Calculations on TlBa2ReN4 (space group #11) with r2SCAN + spin-orbit coupling yield a valence spin splitting of 0.00 meV, a valence spin splitting coefficient α of 0.00 eV Å, a conduction spin splitting of 0.00 meV and a conduction spin splitting coefficient α of 0.00 eV Å.

Calculations on C9H11Br2NO5 (space group #2) with r2SCAN+rVV10 shifted to the HSE06 gap yield a refractive index at long wavelengths of 1.71, an electronic permittivity of 2.91, a refractive index at 589 nm of 1.73, a birefringence at long wavelengths of 0.045, a birefringence at 589 nm of 0.052 and a Abbe number of 42.

With r2SCAN+U+rVV10, we obtain for Na2Mn2(C2O4)(SO3)2·2H2O (space group C2/c) a quadrupole coupling size (S) of 35.7 MHz and a highest NQR line (S) of 17.9 MHz.

With DFT (r2SCAN), we obtain for YAgAu (space group I4mm) a states at the Fermi level per eV per atom of its element (Y 4d) of 0.58, a states at the Fermi level per eV per atom of its element (Ag 4d) of 0.019 and a states at the Fermi level per eV per atom of its element (Au 5d) of 0.036.

Calculations on Fe5Ni2Ir (space group #139) with DFT (r2SCAN) yield a formation energy of -0.07 eV/atom.

With DFT (r2SCAN), we obtain for TiO2 (space group I4/mmm) a hole mass (in the ab plane) of 0.98 m_e and a hole mass (along c) of 4.3 m_e. In the lab, TiO2 (anatase, I41/amd) shows a hole mass of 0.8 m_e (298 K).

With DFT (r2SCAN), we obtain for La3YCu4 (space group #123) a unscreened plasma energy of free electrons of 4.92 eV, a least unscreened plasma energy over polarisations of 4.25 eV, a lowest plasmon of 11.63 eV, a plasmonic quality −ε1/ε2 at 633 nm of 0.19, a sunlight absorbed by an opaque piece of 41 % and a daylight through a 10 nm film of 33 %.

Calculations on TiZn2Ga (space group #123) with DFT (r2SCAN) yield a reflectance (450 nm) of 44 %, a reflectance (550 nm) of 50 %, a reflectance (633 nm) of 48 % and a reflectance (650 nm) of 48 %.

Calculations on Mn4Al13Si4 (space group F-43m) with DFT (r2SCAN) yield an electrons per atom (filled shells, Mn 3d) of 6.2, a band centre from the Fermi level (filled shells, Mn 3d) of -2.32 eV, an electrons per atom (filled shells, Al 3p) of 2.1, a band centre from the Fermi level (filled shells, Al 3p) of -4.55 eV, an electrons per atom (filled shells, Si 3p) of 2.9 and a band centre from the Fermi level (filled shells, Si 3p) of -4.56 eV.

With DFT (r2SCAN), we obtain for Ce5CuSn3 (space group #193) a mean Bader charge (Ce) of 1.20 e, a mean Bader charge (Cu) of -0.81 e and a mean Bader charge (Sn) of -1.72 e.

With r2SCAN+U+rVV10, we obtain for CrSn2F6 (space group #2) a mean Bader basin volume (Cr) of 11.1 Å³, a mean Bader basin volume (Sn) of 22.7 Å³ and a mean Bader basin volume (F) of 13.7 Å³.

With hybrid DFT (HSE06), we obtain for LaMnInSe3 (space group P21/m) a computed least direct gap of 2.10 eV.

Calculations on TbRe2SiC (space group #63) with DFT (r2SCAN) yield a field gradient Vzz (C) of -3.73 ×10²¹ V/m² and a field gradient's asymmetry (C) of 0.34.

With DFT (r2SCAN), we obtain for Li2SrTa2O7 (space group #63) an electrons per atom (filled shells, Ta 5d) of 2.4, a band centre from the valence band top (filled shells, Ta 5d) of -3.68 eV, an electrons per atom (filled shells, O 2p) of 5.0 and a band centre from the valence band top (filled shells, O 2p) of -2.18 eV.

Calculations on Fr2TlPdF6 (space group #225) with DFT (r2SCAN) yield a magnetic moment of 0.00 μB/atom.

With r2SCAN+U+rVV10 shifted to the HSE06 gap, we obtain for cubic double perovskite Cs2AgFeBr6 a direct absorption at 589 nm of 0.38 per μm and an efficiency of an ideal solar cell 0.5 μm thick by direct absorption of 14.0 %.